DFT results

Within r2SCAN on HSE06 geometries, Al on Zr's site next to Ta on Hf's site in HfZrO4 (Pc) (polar orthorhombic phase, Hf and Zr in alternate (001) planes, charge +1, spin 1/2, about C1 symmetry, nucleus: O with 1 Al at 1.96 Å, 1 Hf at 2.32 Å and 1 Zr at 2.48 Å, with the most spin) (remark: a lower, rearranged state exists; in a test radical the isotropic part was over 25% off the all-electron value) is found to have an isotropic part of the ¹⁷O hyperfine tensor of -94.0 MHz and an anisotropic ¹⁷O hyperfine coupling constant b (A∥ = a + 2b) of -114 MHz.

Sn on Ga's site next to Zn on Ga's site in InGaZnO4 (P2/m) (Ga and Zn ordered in rows, charge +1, spin 1/2, about C1 symmetry, nucleus: O with 1 Zn at 1.97 Å and 3 In at 2.17 to 2.19 Å, 2.87 Å from the atom with the most spin) was studied in DD-PBE0 on HSE06 geometries, where its isotropic part of the ¹⁷O hyperfine tensor equals -5.10 MHz, its anisotropic ¹⁷O hyperfine coupling constant b (A∥ = a + 2b) equals -7.59 MHz, its electric quadrupole interaction constant eQV_zz/h of O-17 equals -0.58 MHz and its Voronoi spin population of the atom equals 0.041 electrons.

Within PBEsol on HSE06 geometries, a Si-on-Al substitution adjacent to a Ge-on-Al substitution in α-aluminium oxide (charge +1, spin 1/2, about C1 symmetry, nucleus: O with 3 Al at 1.85 to 1.97 Å and 1 Ge at 1.94 Å, 1.94 Å from the atom with the most spin) (remark: this charge is never the stable one) is found to have an isotropic part of the ¹⁷O hyperfine tensor of -123 MHz, an anisotropic ¹⁷O hyperfine coupling constant b (A∥ = a + 2b) of -18.5 MHz and a Voronoi spin population of the atom of 0.116 electrons.

Cl on O's site next to interstitial O in monoclinic ZrO2 (P21/c) (charge -2, spin 1/2, on the O site with 3 Zr at a mean 2.09 Å, about C1 symmetry, nucleus: O with 3 Zr at 2.10 to 2.19 Å and 1 O at 2.37 Å, part of the defect, 3.4 Å from the atom with the most spin) was studied in PBEsol on HSE06 geometries, where its isotropic part of the ¹⁷O hyperfine tensor equals -2.80 MHz, its anisotropic ¹⁷O hyperfine coupling constant b (A∥ = a + 2b) equals -0.76 MHz, its electric quadrupole interaction constant eQV_zz/h of O-17 equals -1.58 MHz and its Voronoi spin population of the atom equals 0.008 electrons.

In on Hf's site next to Zr on Hf's site in monoclinic HfO2 (P21/c) (charge 0, spin 1/2, about C1 symmetry, nucleus: O with 2 Hf at 2.03 to 2.08 Å and 1 In at 2.09 Å, 2.72 Å from the atom with the most spin) was studied in HSE06, where its isotropic part of the ¹⁷O hyperfine tensor equals -6.54 MHz, its anisotropic ¹⁷O hyperfine coupling constant b (A∥ = a + 2b) equals -5.38 MHz, its electric quadrupole interaction constant eQV_zz/h of O-17 equals -2.58 MHz, its quadrupolar asymmetry parameter η_Q equals 0.73, its Voronoi spin population of the atom equals 0.030 electrons and its atomic s spin population ρ_s (PAW sphere) equals 0.001 electrons.

Within r2SCAN on HSE06 geometries, Ga on Ge's site next to Si on Ge's site in rutile GeO2 (P42/mnm) (charge +1, spin 1, about Cs symmetry, nucleus: O with 3 Ge at 1.89 to 1.90 Å, 2.64 Å from the atom with the most spin, mean of 2 alike) (remark: in a test radical the isotropic part was over 25% off the all-electron value) is found to have an isotropic part of the ¹⁷O hyperfine tensor of -2.79 MHz and an anisotropic ¹⁷O hyperfine coupling constant b (A∥ = a + 2b) of -3.92 MHz.

Ga on Mg's site next to N on O's site in MgO (Fm-3m) (charge +1, spin 1/2, about C2v symmetry, nucleus: O with 6 Mg at 2.10 to 2.14 Å, 2.92 Å from the atom with the most spin, mean of 2 alike) was studied in HSE06, where its isotropic part of the ¹⁷O hyperfine tensor equals -11.5 MHz, its anisotropic ¹⁷O hyperfine coupling constant b (A∥ = a + 2b) equals -8.37 MHz, its electric quadrupole interaction constant eQV_zz/h of O-17 equals -0.90 MHz, its quadrupolar asymmetry parameter η_Q equals 0.32, its Voronoi spin population of the atom equals 0.048 electrons and its atomic s spin population ρ_s (PAW sphere) equals 0.002 electrons.

A N-on-O substitution adjacent to a N-on-O substitution in hexagonal lanthanum(III) oxide (charge -1, spin 1/2, on the O site with 6 La at a mean 2.73 Å and the O site with 4 La at a mean 2.39 Å, about Cs symmetry, nucleus: O with 4 La at 2.37 to 2.45 Å, 3.07 Å from the atom with the most spin) was studied in PBEsol on HSE06 geometries (remark: this charge is never the stable one), where its isotropic part of the ¹⁷O hyperfine tensor equals -2.33 MHz, its anisotropic ¹⁷O hyperfine coupling constant b (A∥ = a + 2b) equals -4.06 MHz, its electric quadrupole interaction constant eQV_zz/h of O-17 equals -0.70 MHz and its Voronoi spin population of the atom equals 0.028 electrons.